Computed values

Calculations on the reaction B2H6 → H* + B2H5* (dissociative adsorption) on bare Cu(111) (0.88 nm² cell) with r2SCAN+rVV10 yield a d(B–H) at the TS (bond cleaved) of 1.59 Å and a lower bound on ν_imag at the transition state of 600 cm-1.